First-principles data

| formula | space group | case | theory | remark | result |
|---|---|---|---|---|---|
| trigonal Zn<sub>2</sub>Cd<sub>4</sub>Se<sub>5</sub>Te | P3m1, #156 | substitutional antimony on the selenium site (site 2 of 5), 1-in-15 replacement | r²SCAN+rVV10 | - | computed gap between filled and empty levels 0.000 eV |
| tetragonal RuMo<sub>8</sub> | I4/mmm, #139 | neutral ruthenium antisite on the molybdenum site (next to 8 Mo), 27-site supercell, μ_Ru at the Ru-rich limit | r2SCAN meta-GGA | - | defect formation energy 0.7 eV |
| monoclinic PtZr<sub>2</sub>Ge | P2<sub>1</sub>/m, #11 | (010) face, 7.8 Å thin film | DFT (PBEsol) | - | work function 3.9 eV |
| orthorhombic La<sub>2</sub>GeS<sub>5</sub> | Pbam, #55 | (100) face, 7.7 Å thin film | SevenNet-l3i5 (machine-learned potential) | - | surface energy 0.4 J/m2 |
| orthorhombic Cr<sub>3</sub>V<sub>2</sub>ZrNb<sub>6</sub> | Cmmm, #65 | - | MACE-MPA-0 (machine-learned potential) | - | volume 16 Å³/atom |
| cubic Fe<sub>11</sub>Si<sub>5</sub> | Pm-3m, #221 | substitutional indium on the silicon site (site 3 of 3), 1-in-10 replacement | PET-OMat-S (machine-learned potential) | - | substitution energy 2.9 eV |
| Al4As3Sb | P3m1 | neutral Al-on-As antisite (site 4 of 6), 64-atom cell, from the pure elements | mBEEF | doubtful: it includes the strain energy of another functional's geometry | defect formation energy 3.7 eV |
| tetragonal Cd<sub>5</sub>SSe<sub>4</sub> | I-4m2, #119 | - | PET-MAD-S 1.6 (machine-learned potential) | - | volume 28 Å³/atom |
| rhombohedral platinum(IV) selenide (PtSe<sub>2</sub>) | R-3m, #166 | atomically thin sheet, 3 layers thick | HSE06 hybrid DFT | - | electron affinity 4.5 eV |
| trigonal V<sub>2</sub>W<sub>2</sub>S<sub>5</sub>Se<sub>3</sub> | P3m1, #156 | substitutional antimony on the tungsten site (site 2 of 2), 1-in-6 replacement | HSE06+D3(BJ) | - | net spin moment of the cell 6.133 μB; largest spin moment on one atom 1.244 μB |
| SrBi2O4 | C2/m | - | r²SCAN+D3(BJ) | - | computed widest gap near the Fermi level 3.286 eV; computed gap between filled and empty levels 3.286 eV |
| hexagonal GaMnMoC | P6<sub>3</sub>mc, #186 | neutral molybdenum vacancy defect, supercell size: 32 atoms | r²SCAN+rVV10 | - | density of states within about 0.4 eV of the Fermi level 0.391 states/eV per atom; spin polarisation near the Fermi level -31.07 %; net spin moment of the cell 18.05 μB; largest spin moment on one atom 2.646 μB |
| γ-magnesium orthogermanate | - | substitutional lutetium on the magnesium site, 1-in-8 replacement | mBEEF | doubtful: it includes the strain energy of another functional's geometry | substitution energy 1.1 eV |
| hexagonal Cu<sub>2</sub>Mg | P6<sub>3</sub>/mmc, #194 | neutral copper vacancy defect (site 1 of 2), supercell size: 36 atoms | r2SCAN meta-GGA | - | mean outward shift of the defect site's first shell of neighbours -0.030 Å; largest shift of a host atom 0.031 Å |
| 1T-vanadium(IV) selenide | P-3m1, #164 | substitutional tin on the vanadium site, 1-in-9 replacement | rev-vdW-DF2 | not the ground state; doubtful | substitution energy 1.8 eV |
| orthorhombic Al<sub>3</sub>NiRh<sub>2</sub>Zr<sub>2</sub>Hf | Amm2, #38 | - | DFT (PBEsol) | - | density of states within about 0.2 eV of the Fermi level 0.528 states/eV per atom |